With r2SCAN, we obtain for LaCoSi$_3$ (lanthanum cobalt silicide) [I4mm, No. 107] a V/N of 16.7 Å^3/atom.

Calculations on the Sr-Mg-Rh compound SrMg$_2$Rh [R3m, No. 160] with PET-MAD-S 1.6 (machine-learned potential) yield a V/N of 26.0 Å^3/atom.